DFT results

β-Si₃N₄, As_N, 6h N site, charge +2, As relaxed off the site, like an interstitial beside a vacancy, no free-carrier scattering, 1e20 defects/cm³, averaged over directions by r2SCAN + T-matrix and Boltzmann transport (remark: this method missed its lab check on dopants that give free carriers; the defect's scattering is probably a little low; this method makes the pure crystal's conductivity far too high) -> LTC at 300 K with the defect modelled solely by changes in interatomic force constants 62.2 W/(m K)
GaN, Gd_Ga, neutral, 1e20 defects/cm³, averaged over directions by HSE06 (partly with r2SCAN force constants) + T-matrix and Boltzmann transport (remark: the same calculation in r2SCAN missed its lab check; from a small supercell, whose images affect the defect strongly) -> κL (300 K, boundary MFP 20 nm) 16.9 W/(m K), κL (300 K, boundary MFP 100 nm) 35.9 W/(m K), κL (300 K, boundary MFP 1000 nm) 59.6 W/(m K)
AlN, Pd_Al, neutral, 3 unpaired electrons, 1e20 defects/cm³, averaged over directions by HSE06 (partly with r2SCAN force constants) + T-matrix and Boltzmann transport (remark: the same calculation in r2SCAN missed its lab check; leaves out scattering by the defect's spin or reorientation) -> lattice thermal conductivity at 300 K with defect scattering from the mass difference only 148 W/(m K), LTC at 300 K with the defect modelled solely by changes in interatomic force constants 203 W/(m K)
4H-SiC in P63mc, interstitial Ni, 4H polytype, neutral, 1e20 defects/cm³, averaged over directions by HSE06 (partly with r2SCAN force constants) + T-matrix and Boltzmann transport (remark: the same calculation in r2SCAN missed its lab check; from a small supercell, whose images affect the defect strongly) -> κL (300 K, boundary MFP 20 nm) 27.3 W/(m K), κL (300 K, boundary MFP 100 nm) 61.5 W/(m K), κL (300 K, boundary MFP 1000 nm) 106 W/(m K)
rhombohedral GaInZnO₄ in R3m, Se_O, ordered model, (1 Ga + 3 Zn)-coordinated O site, neutral, 1e20 defects/cm³, averaged over directions by PBEsol (partly with r2SCAN force constants) + T-matrix and Boltzmann transport (remark: the same calculation in r2SCAN missed its lab check; the real, disordered material conducts heat much less well) -> lattice thermal conductivity at 300 K with defect scattering from the mass difference only 21.5 W/(m K), LTC at 300 K with the defect modelled solely by changes in interatomic force constants 19.8 W/(m K)
beta-Ga₂O₃, F_O, threefold (two octahedral Ga neighbors) O site, charge +1, no free-carrier scattering, 1e20 defects/cm³, axes b < c < a by r2SCAN + T-matrix and Boltzmann transport (remark: this method missed its lab check on dopants that give free carriers; the defect's scattering is probably a little low) -> a-axis phonon thermal conductivity at 300 K 13.7 W/(m K), κph (∥ b, T = 300 K) 21.6 W/(m K), lattice contribution to the thermal conductivity normal to both the a and b axes at 300 K 17.6 W/(m K)
ZnO, P_Zn, charge +3, no free-carrier scattering, 1e20 defects/cm³, averaged over directions by r2SCAN + T-matrix and Boltzmann transport (remark: this method missed its lab check on dopants that give free carriers) -> lattice thermal conductivity at 300 K with defect scattering from the mass difference only 44.9 W/(m K)
α-Al₂O₃, Si_O, charge +4, Si relaxed off the site, like an interstitial beside a vacancy, no free-carrier scattering, 1e20 defects/cm³ by HSE06 (partly with r2SCAN force constants) + T-matrix and Boltzmann transport (remark: the same calculation in r2SCAN missed its lab check on dopants that give free carriers; the defect's scattering is probably a little low) -> κL (⊥ c, 300 K) 23.7 W/(m K), c-axis lattice thermal conductivity κL at 300 K 24.6 W/(m K)